1. Ni₃Ca₂O₈ (R3̄m): r2SCAN+U+rVV10 ΔE_f -1.5 eV atom⁻¹
2. Th₂KO₂Te₂Cl (P4/nmm): r2SCAN+rVV10 ΔE_f -2.7 eV atom⁻¹
3. CdCu₂SiS₄ (I4̄2m): r2SCAN+rVV10 ΔE_f -0.6 eV atom⁻¹
4. Tb₂Ca₂Se₅ (P3̄m1): r2SCAN+rVV10 ΔE_f -2.2 eV atom⁻¹
5. Mo₂SiC (P6₃/mmc): DFT-r2SCAN ΔE_f -0.1 eV atom⁻¹
6. MoWAs₄Te₄ (Pmma): optB86b-vdW ΔE_f -0.1 eV atom⁻¹
7. V₄La₃SrO₁₂ (Pm): DFT-r2SCAN ΔE_f -3.2 eV atom⁻¹
8. Sb2Si2As8Te3Se3 (P1): r2SCAN+rVV10 ΔE_f -0.1 eV atom⁻¹
9. Pt63Bi (Fm-3m): DFT-r2SCAN ΔE_f 0.0 eV atom⁻¹
10. SnNa₂GeP₂ (Pmc2₁): r2SCAN+rVV10 ΔE_f -0.4 eV atom⁻¹
11. Ga₂Ni₃Mg₄O₁₀ (C2/m): DFT-HSE06 ΔE_f -2.1 eV atom⁻¹
12. AlBe₁₀Cl₃F₂₀ (C2): DFT-r2SCAN ΔE_f -3.3 eV atom⁻¹
13. Pb₃Pd₅ (Cmcm): DFT-r2SCAN ΔE_f -0.3 eV atom⁻¹
14. PbLu6Y5O18 (Pm): DFT-r2SCAN ΔE_f -3.5 eV atom⁻¹
15. Sn₇Al₅Ti₁₈N₉ (Amm2): DFT-r2SCAN ΔE_f -1.1 eV atom⁻¹
16. CuAg₂PS₄ (I4̄2m): DFT-HSE06 ΔE_f -0.3 eV atom⁻¹
17. GaCuNi₂ (I4/mmm): DFT-r2SCAN ΔE_f -0.3 eV atom⁻¹
18. BaNb3O6 (P6322): DFT-r2SCAN ΔE_f -2.9 eV atom⁻¹
19. Zn₂BaO₃ (Cmc2₁): r2SCAN+rVV10 ΔE_f -2.1 eV atom⁻¹
20. Ni₂Li₂B (P4/mbm): DFT-PBEsol ΔE_f -0.2 eV atom⁻¹
21. Li3MnAu4Sn4 (P-43m): DFT-r2SCAN ΔE_f -0.4 eV atom⁻¹
22. Al₃TlP₄S₁₆ (P4̄): HSE06+D3 ΔE_f -0.6 eV atom⁻¹
23. Mo₄K₅SbO₁₆ (P1̄), spin-restricted: DFT-r2SCAN ΔE_f -2.2 eV atom⁻¹
24. Zr₇As₈ (Fm3̄m): DFT-r2SCAN ΔE_f -1.2 eV atom⁻¹